DFT results

RPBE//rev-vdW-DF2 gives the reaction Sc(MeCp)3(g) + SiH3Cl(g) → ScSi(s) + 3 cyclo[C(CH2)CHCHCHCH](g) + 5/2 H2(g) + HCl(g) (remark: this method missed its lab check, putting depositions too far uphill) an electronic contribution to the reaction energy of 5.15 eV, a Gibbs free energy of reaction at 200 °C and 1 bar partial pressure of each gas of 1.67 eV, a Gibbs free energy of reaction at 300 °C and 1 bar partial pressure of each gas of 1.07 eV and a Gibbs free energy of reaction at 400 °C and 1 bar partial pressure of each gas of 0.46 eV. optB88-vdW//rev-vdW-DF2 predicts that the reaction Cu(hfac)2(g) + 14 (CH3)2NNH2(g) → Cu(s) + 14 CH3NCH2(g) + 6 HCN(g) + 4 CO(g) + 13 H2(g) + 4 N2(g) + 12 HF(g) (hfac: hexafluoroacetylacetonate) (remark: this method missed its lab check, putting depositions too far uphill) has an electronic contribution to the reaction energy of 10.75 eV, a Gibbs free energy of reaction at 200 °C and 1 bar partial pressure of each gas of -21.78 eV, a Gibbs free energy of reaction at 300 °C and 1 bar partial pressure of each gas of -27.44 eV and a Gibbs free energy of reaction at 400 °C and 1 bar partial pressure of each gas of -33.16 eV. RPBE//rev-vdW-DF2 gives the reaction 5 MoOCl4(g) + 4 Si2Cl6(g) + 17 H2(g) → Mo5Si3(s) + 5 SiCl4(g) + 24 HCl(g) + 5 H2O(g) (remark: this method missed its lab check, putting depositions too far uphill) an electronic contribution to the reaction energy of 2.62 eV, a Gibbs free energy of reaction at 200 °C and 1 bar partial pressure of each gas of -2.45 eV, a Gibbs free energy of reaction at 300 °C and 1 bar partial pressure of each gas of -3.67 eV and a Gibbs free energy of reaction at 400 °C and 1 bar partial pressure of each gas of -4.84 eV. optB88-vdW//rev-vdW-DF2 gives the reaction Co(CH2CHCH2)(CO)3(g) + 4 SiH3Cl(g) → CoSi2(s) + 2 SiCl2(g) + 3/2 C2H2(g) + 3 CO(g) + 7 H2(g) (remark: this method missed its lab check, putting depositions too far uphill) an electronic contribution to the reaction energy of 6.98 eV, a Gibbs free energy of reaction at 200 °C and 1 bar partial pressure of each gas of 1.02 eV, a Gibbs free energy of reaction at 300 °C and 1 bar partial pressure of each gas of -0.06 eV and a Gibbs free energy of reaction at 400 °C and 1 bar partial pressure of each gas of -1.15 eV. rev-vdW-DF2 gives the reaction Ir(cod)Cp(g) + 2 chd(g) → Ir(s) + 3 C6H6(g) + 7/2 C2H2(g) + 4 H2(g) (chd: 1,3-cyclohexadiene, cod: 1,5-cyclooctadiene) (remark: this method missed its lab check, putting depositions too far uphill) an electronic contribution to the reaction energy of 7.41 eV, a Gibbs free energy of reaction at 200 °C and 1 bar partial pressure of each gas of 1.00 eV, a Gibbs free energy of reaction at 300 °C and 1 bar partial pressure of each gas of -0.10 eV and a Gibbs free energy of reaction at 400 °C and 1 bar partial pressure of each gas of -1.21 eV. rev-vdW-DF2 gives the reaction Co(tmeda)Cl2(g) + 1/2 Si2H6(g) → Co(s) + CH3N(CH3)CHCHN(CH3)CH3(g) + SiCl2(g) + 5/2 H2(g) (tmeda: tetramethylethylenediamine) (remark: this method missed its lab check, putting depositions too far uphill) an electronic contribution to the reaction energy of 1.39 eV, a Gibbs free energy of reaction at 200 °C and 1 bar partial pressure of each gas of -0.94 eV, a Gibbs free energy of reaction at 300 °C and 1 bar partial pressure of each gas of -1.34 eV and a Gibbs free energy of reaction at 400 °C and 1 bar partial pressure of each gas of -1.74 eV. optB88-vdW//rev-vdW-DF2 gives the reaction Ni(iPr-dad)2(g) + Al(CH3)3(g) + 3/2 H2(g) → NiAl(s) + 2 iPr-dad(g) + 3 CH4(g) (iPr-dad: 1,4-diisopropyl-1,4-diazabutadiene) (remark: this method missed its lab check, putting depositions too far uphill) an electronic contribution to the reaction energy of -2.18 eV, a Gibbs free energy of reaction at 200 °C and 1 bar partial pressure of each gas of -3.07 eV, a Gibbs free energy of reaction at 300 °C and 1 bar partial pressure of each gas of -3.29 eV and a Gibbs free energy of reaction at 400 °C and 1 bar partial pressure of each gas of -3.50 eV. rev-vdW-DF2 predicts that the reaction 2 Ni(PF3)4(g) + 3 Al(CH3)3(g) → Ni2Al3(s) + 8 PF3(g) + 9/2 C2H6(g) (remark: this method missed its lab check, putting depositions too far uphill) has an electronic contribution to the reaction energy of -2.12 eV, a Gibbs free energy of reaction at 200 °C and 1 bar partial pressure of each gas of -6.68 eV, a Gibbs free energy of reaction at 300 °C and 1 bar partial pressure of each gas of -7.60 eV and a Gibbs free energy of reaction at 400 °C and 1 bar partial pressure of each gas of -8.47 eV. r2SCAN+rVV10//rev-vdW-DF2 gives the reaction W(CH<sub>3</sub>)<sub>6</sub>(g) + 3/4 (CH<sub>3</sub>)<sub>3</sub>CNH<sub>2</sub>(g) → W(s) + 3 CH<sub>3</sub>CH<sub>2</sub>CH<sub>3</sub>(g) + 3/4 NH<sub>3</sub>(g) (remark: this method missed its lab check, putting depositions too far uphill) an electronic contribution to the reaction energy of -5.17 eV, a Gibbs free energy of reaction at 200 °C and 1 bar partial pressure of each gas of -6.28 eV, a Gibbs free energy of reaction at 300 °C and 1 bar partial pressure of each gas of -6.54 eV and a Gibbs free energy of reaction at 400 °C and 1 bar partial pressure of each gas of -6.79 eV. r2SCAN+rVV10//rev-vdW-DF2 predicts that the net reaction MoF<sub>5</sub> (gas) + 5/4 N<sub>2</sub>H<sub>4</sub> (gas) ⟶ MoN (solid) + 3/4 N<sub>2</sub> (gas) + 5 HF (gas) (remark: this method missed its lab check, putting depositions too far uphill) has an electronic contribution to the reaction energy of -0.40 eV, a Gibbs free energy of reaction at 200 °C and 1 bar partial pressure of each gas of -2.69 eV, a Gibbs free energy of reaction at 300 °C and 1 bar partial pressure of each gas of -3.11 eV and a Gibbs free energy of reaction at 400 °C and 1 bar partial pressure of each gas of -3.53 eV. optB88-vdW//rev-vdW-DF2 gives the reaction Ni(iPr-dad)2(g) + 38 O3(g) → Ni(s) + 12 CO2(g) + 4 HCN(g) + 38 O2(g) + 14 H2O(g) (iPr-dad: 1,4-diisopropyl-1,4-diazabutadiene) (remark: this method missed its lab check, putting depositions too far uphill) an electronic contribution to the reaction energy of -123.01 eV, a Gibbs free energy of reaction at 200 °C and 1 bar partial pressure of each gas of -143.66 eV, a Gibbs free energy of reaction at 300 °C and 1 bar partial pressure of each gas of -147.98 eV and a Gibbs free energy of reaction at 400 °C and 1 bar partial pressure of each gas of -152.21 eV. r2SCAN+rVV10//rev-vdW-DF2 predicts that the reaction of gaseous MoF<sub>5</sub> with 13/4 SiH<sub>3</sub>N(CH<sub>3</sub>)<sub>2</sub>(g) to give solid MoSi<sub>2</sub>, 5/4 SiF<sub>4</sub>(g), 13/4 HN(CH<sub>3</sub>)<sub>2</sub>(g) and 13/4 H<sub>2</sub>(g) (remark: this method missed its lab check, putting depositions too far uphill) has an electronic contribution to the reaction energy of -7.07 eV, a Gibbs free energy of reaction at 200 °C and 1 bar partial pressure of each gas of -8.44 eV, a Gibbs free energy of reaction at 300 °C and 1 bar partial pressure of each gas of -8.74 eV and a Gibbs free energy of reaction at 400 °C and 1 bar partial pressure of each gas of -9.05 eV. RPBE//rev-vdW-DF2 gives the reaction 14 Mo2N(s) + Mo(CO)6(g) → 6 Mo2C(s) + 3 MoO2(s) + 14 MoN(s) (remark: this method missed its lab check, putting depositions too far uphill) an electronic contribution to the reaction energy of -7.89 eV, a Gibbs free energy of reaction at 200 °C and 1 bar partial pressure of each gas of -5.29 eV, a Gibbs free energy of reaction at 300 °C and 1 bar partial pressure of each gas of -4.72 eV and a Gibbs free energy of reaction at 400 °C and 1 bar partial pressure of each gas of -4.14 eV. r2SCAN+rVV10//rev-vdW-DF2 gives the reaction TiCpCl3(g) + 2 SiCl4(g) + 13 H2(g) → TiSi2(s) + 5 CH4(g) + 11 HCl(g) (remark: this method missed its lab check, putting depositions too far uphill) an electronic contribution to the reaction energy of 3.04 eV, a Gibbs free energy of reaction at 200 °C and 1 bar partial pressure of each gas of 3.37 eV, a Gibbs free energy of reaction at 300 °C and 1 bar partial pressure of each gas of 3.20 eV and a Gibbs free energy of reaction at 400 °C and 1 bar partial pressure of each gas of 3.06 eV. rev-vdW-DF2 gives the reaction 7/11 ZrSi2(s) + SiH3N(CH3)2(g) → 1/11 Si3N4(s) + 2 SiC(s) + 7/11 ZrN(s) + 9/2 H2(g) (remark: not checked against measurements) an electronic contribution to the reaction energy of -2.01 eV, a Gibbs free energy of reaction at 200 °C and 1 bar partial pressure of each gas of -4.29 eV, a Gibbs free energy of reaction at 300 °C and 1 bar partial pressure of each gas of -4.62 eV and a Gibbs free energy of reaction at 400 °C and 1 bar partial pressure of each gas of -4.96 eV. r2SCAN+rVV10//rev-vdW-DF2 predicts that the reaction TiCpCl3(g) + 15 AlH(CH3)2(g) → Al3Ti(s) + AlCp(g) + 10 Al(CH3)3(g) + AlCl3(g) + 15/2 H2(g) (remark: this method missed its lab check, putting depositions too far uphill) has an electronic contribution to the reaction energy of -6.28 eV, a Gibbs free energy of reaction at 200 °C and 1 bar partial pressure of each gas of -6.62 eV, a Gibbs free energy of reaction at 300 °C and 1 bar partial pressure of each gas of -6.74 eV and a Gibbs free energy of reaction at 400 °C and 1 bar partial pressure of each gas of -6.86 eV. rev-vdW-DF2 predicts that the reaction Zr(N(CH3)2)4(g) + 7 AlH3(N(CH3)3)(g) → ZrAl3(s) + 4 AlH2(N(CH3)2)(g) + 7 N(CH3)3(g) + 13/2 H2(g) (remark: this method missed its lab check, putting depositions too far uphill) has an electronic contribution to the reaction energy of 1.76 eV, a Gibbs free energy of reaction at 200 °C and 1 bar partial pressure of each gas of -4.37 eV, a Gibbs free energy of reaction at 300 °C and 1 bar partial pressure of each gas of -5.54 eV and a Gibbs free energy of reaction at 400 °C and 1 bar partial pressure of each gas of -6.72 eV. RPBE//rev-vdW-DF2 gives the reaction Ru(CH2CHCH2)2(cod)(g) + 4 chd(g) → Ru(s) + 4 cyclo[CH2CH2CH2CH2CHCH](g) + 7/3 C6H6(g) (chd: 1,3-cyclohexadiene, cod: 1,5-cyclooctadiene) (remark: this method missed its lab check, putting depositions too far uphill) an electronic contribution to the reaction energy of -5.75 eV, a Gibbs free energy of reaction at 200 °C and 1 bar partial pressure of each gas of -6.59 eV, a Gibbs free energy of reaction at 300 °C and 1 bar partial pressure of each gas of -6.77 eV and a Gibbs free energy of reaction at 400 °C and 1 bar partial pressure of each gas of -6.95 eV. RPBE//rev-vdW-DF2 predicts that the reaction 15 NiSi2(s) + Ni(EtCp)2(g) → 16 NiSi(s) + 14 SiC(s) + 9 H2(g) (remark: this method missed its lab check, putting depositions too far uphill) has an electronic contribution to the reaction energy of -4.65 eV, a Gibbs free energy of reaction at 200 °C and 1 bar partial pressure of each gas of -9.86 eV, a Gibbs free energy of reaction at 300 °C and 1 bar partial pressure of each gas of -10.52 eV and a Gibbs free energy of reaction at 400 °C and 1 bar partial pressure of each gas of -11.21 eV. optB88-vdW//rev-vdW-DF2 gives the reaction 5 Ti(CH3)Cl3(g) + 7 Si3H8(g) → Ti5Si3(s) + 3 SiH3CH3(g) + 15 SiH3Cl(g) + 2 CH4(g) (remark: this method missed its lab check, putting depositions too far uphill) an electronic contribution to the reaction energy of -2.86 eV, a Gibbs free energy of reaction at 200 °C and 1 bar partial pressure of each gas of -6.04 eV, a Gibbs free energy of reaction at 300 °C and 1 bar partial pressure of each gas of -6.70 eV and a Gibbs free energy of reaction at 400 °C and 1 bar partial pressure of each gas of -7.35 eV. rev-vdW-DF2 predicts that the reaction Ti(CH3)2Cp2(g) + 1/2 Si2H6(g) → TiSi(s) + 16/7 CpH(g) + 3/2 H2(g) + 4/7 CH4(g) (remark: this method missed its lab check, putting depositions too far uphill) has an electronic contribution to the reaction energy of 0.45 eV, a Gibbs free energy of reaction at 200 °C and 1 bar partial pressure of each gas of -1.46 eV, a Gibbs free energy of reaction at 300 °C and 1 bar partial pressure of each gas of -1.82 eV and a Gibbs free energy of reaction at 400 °C and 1 bar partial pressure of each gas of -2.18 eV. rev-vdW-DF2 gives the reaction Pt(acac)2(g) + 6/5 (CH3)2NNH2(g) → Pt(s) + 6/5 CH3NCH2(g) + 12/5 C2H2(g) + 6/5 HCN(g) + 4 CO(g) + 29/5 H2(g) (acac: acetylacetonate) (remark: this method missed its lab check, putting depositions too far uphill) an electronic contribution to the reaction energy of 13.07 eV, a Gibbs free energy of reaction at 200 °C and 1 bar partial pressure of each gas of 2.48 eV, a Gibbs free energy of reaction at 300 °C and 1 bar partial pressure of each gas of 0.67 eV and a Gibbs free energy of reaction at 400 °C and 1 bar partial pressure of each gas of -1.16 eV. optB88-vdW//rev-vdW-DF2 gives the reaction 31 Ni(CH2CHCH2)2(g) + 6 Si2Cl6(g) + 18 H2(g) → Ni31Si12(s) + 31 CH3CHCH2(g) + 31 CH2CCH2(g) + 36 HCl(g) (remark: this method missed its lab check, putting depositions too far uphill) an electronic contribution to the reaction energy of 14.69 eV, a Gibbs free energy of reaction at 200 °C and 1 bar partial pressure of each gas of -22.62 eV, a Gibbs free energy of reaction at 300 °C and 1 bar partial pressure of each gas of -29.97 eV and a Gibbs free energy of reaction at 400 °C and 1 bar partial pressure of each gas of -37.21 eV. rev-vdW-DF2 gives the formation of solid ZrSi<sub>2</sub> from ZrF<sub>4</sub>(g), 4 SiCl<sub>4</sub>(g) and 8 H<sub>2</sub>(g) with release of 2 SiF<sub>2</sub>(g) and 16 HCl(g) (remark: this method missed its lab check, putting depositions too far uphill) an electronic contribution to the reaction energy of 14.38 eV, a Gibbs free energy of reaction at 200 °C and 1 bar partial pressure of each gas of 10.30 eV, a Gibbs free energy of reaction at 300 °C and 1 bar partial pressure of each gas of 9.46 eV and a Gibbs free energy of reaction at 400 °C and 1 bar partial pressure of each gas of 8.63 eV.